Computed values

SnPb4S2Te3 (I4mm) | r²SCAN | volume: 31.6 Å³/atom